First-principles data

Crystal	Space group	System	Theory	Remark	Result
La2CuO4	Cmce	Bi substituting for Cu, 1 in 4	DFT-PBEsol	-	DOS within ~0.4 eV of E_F 0.146 states/eV per atom
intermetallic HgSnBi2	R-3m	-	optB86b-vdW	-	DOS within ~0.2 eV of E_F 0.576 states/eV per atom; ⟨v_F⟩ 10.09 10⁵ m/s
intermetallic Co2PtNi2Al3	Cmmm	neutral antisite nickel on the platinum sublattice (Ni_Pt), 32-atom simulation cell	DFT-PBEsol	-	DOS within ~0.4 eV of E_F 0.881 states/eV per atom
CsBi2F7 (cesium bismuth fluoride)	Cmmm	(100) surface plane, 7.3 Å thin film	DFT-PBEsol	-	electron affinity χ 2.8 eV
intermetallic HfPd4Al3(11-20) surface	R-3m	4.4 Å thin film	DFT-HSE06	-	DOS within ~0.2 eV of E_F 0.464 states/eV per atom
K2Li2PbO4 (potassium lithium lead oxide)	C2/m	neutral interstitial fluorine atom (F_i), 27-atom simulation cell	r2SCAN+rVV10	-	total spin moment per cell 1 μ_B; largest local spin magnetic moment μ_spin 0.658 μ_B
VPt3S4Se4	-	two-dimensional structure	HISS	-	calculated largest gap near E_F 1.416 eV; calculated energy of the lowest unoccupied state relative to the highest occupied state 1.416 eV; largest local spin magnetic moment μ_spin 1.254 μ_B
Zr5RuFe4	P4/mmm	(110) surface, 4.5 Å film	DFT-PBEsol	-	specific surface energy 2.0 J/m^2
intermetallic MgCu3Zn2(10-10) surface	P63/mmc	3.6 Å thin film	DFT-PBEsol	doubtful	work function Φ 4.2 eV
intermetallic Mg2Au3Ag4(001) surface	C2/m	8.1 Å thin film	DFT-HSE06	-	calculated band gap 0.0 eV
ordered GaTe0.5S0.5	P-3m1	two-dimensional structure, N = 2 layers	DFT-PBEsol	-	calculated lowest direct bandgap 0.689 eV
CaSn2S3 (calcium tin sulfide)	I4/mmm	(110) surface plane, 11.4 Å thin film	DFT-r2SCAN	-	electron affinity χ 2.7 eV
wolframite-type gallium tantalate(001) surface	-	7.4 Å thin film	DFT (LDA)	doubtful: it includes the strain energy of another functional's geometry	specific surface energy 1.9 J/m^2
Ta2NbWC3 (tantalum niobium tungsten carbide)	R3m	(11-20) surface plane, 4.6 Å thin film	DFT-HSE06	-	calculated band gap 0.0 eV
Ta2SbO7F	Cmmm	-	SevenNet-0+D3(BJ) (machine-learned potential)	-	Debye temperature Θ_D from the average sound velocity 546.6 K
B5As3Sb2	C2	-	DFT-HSE06	-	effective mass of electrons 0.28 m0